Simulation summary

According to r²SCAN+rVV10, the reaction GeH3* + H* → GeH2* + H2(g) (elimination from an adsorbed fragment; the group's H leaves with the other site's H, and its Ge atom bonds to that site) at the two atoms of one dimer (Si-GeH3 and Si-H) on otherwise hydrogen-covered silicon (001)-(2×1) surface (surface cell area 2.36 nm²) (remark: not checked against measurements) has a reaction energy including product desorption of 1.27 eV, an E_rxn, adsorbed final state, no desorption of 1.22 eV and a desorption energy of the gas-phase product of 0.05 eV. According to ωB97M-V//ωB97X-D3(BJ), the reaction TaCl4(NH2)(g) + e⁻ → TaCl4⁺(g) + NH2(g) + 2e⁻ (remark: not checked against measurements) has a thermochemical threshold at 0 K of 10.83 eV. According to r2SCAN meta-GGA, an O atom (bonded to 2 Ga and 1 Zn at 1.83 to 2.00 Å) in low-density amorphous structure of InGaZnO4 at 5.53 grams per cubic centimetre (melt-quench model no. 8, without defects) (remark: such values missed their lab check; a learned potential made the glass) has a ¹⁷O quadrupole coupling constant (C_Q) of 5.34 MHz and a η (EFG) of 0.38. At the ωB97M-V//ωB97X-D3(BJ) level, the gas-phase dissociation SnH2(tBu)⁺ → SnH(tBu) + H⁺ (remark: not checked against measurements) shows an E_diss at 0 K of 8.69 eV. At the ωB97X-D3(BJ) level, gaseous Al(CH3O)F2 shows a permanent electric dipole moment (μ) of 2.13 D. According to r2SCAN meta-GGA, a Ga atom (bonded to 5 O; 2.98 Å from the defect) at interstitial H (charge -1; as a hydroxyl; nearest metals Zn at 2.2 Å, In at 2.4 Å, In at 2.6 Å, In at 2.7 Å and Ga at 3.0 Å) in amorphous 3:1:2 indium-gallium-zinc oxide (remark: not checked against measurements; a learned potential made the glass; metals trap two of the electrons, and in HSE06 such forms are almost never as stable as charge +1; without the cell's charged background, about 0.2 eV higher per unit of positive charge; with the core hole its sign may differ) has a Ga 1s BE shift (initial state only) vs. mean Ga BE of the defect-free film of 0.22 eV and a Ga 1s binding energy shift in the initial-state approximation, relative to the same atom without the defect of -0.18 eV. According to transition-state theory on rev-vdW-DF2//r²SCAN+rVV10, the reaction RuO4 → RuO3* + O* at a full inhibitor layer of ethanol (bound by EtOH → C2H5O* + ½ H2; 6.7 per nm²) on bare TiN(100) surface (10 Pa gas pressure, 1.78 nm² cell) (remark: not checked against measurements; a higher saddle may lie on the way; a surface atom is drawn up, over an unknown barrier; from a constrained structure, not a true saddle; with estimated vibrations) has a log10(k_−1/s⁻¹) for the reverse step at 250 °C of 5.4 and a log10 of the reaction probability at 250 °C of 0.0. At the harmonic transition-state theory on r²SCAN+rVV10//rev-vdW-DF2 level, the decomposition of surface-bound CF2C(O)O to surface-bound CFC(O)O and fluorine adatom on Ru(0001) (remark: the same calculation in rev-vdW-DF2 missed its lab check on barriers) shows a log₁₀ of the forward rate constant k_f (s⁻¹) at 200 °C of 8.2, a log₁₀ of the forward rate constant k_f (s⁻¹) at 300 °C of 9.0, a log₁₀ of the forward rate constant k_f (s⁻¹) at 400 °C of 9.6 and a base-10 logarithm of the per-site reverse rate constant in s⁻¹ at 300 °C and unit coverages of 6.2.